Simulation summary

We ran r²SCAN on the bcc Mo Σ13(431)[-111] symmetric tilt GB with F solute (solute concentration per unit boundary area: 0.99 nm⁻²) (remark: this method missed its lab check) and found that its segregation energy at the most stable site, relative to the most stable site in bulk Mo (negative = bound) is -2.42 eV.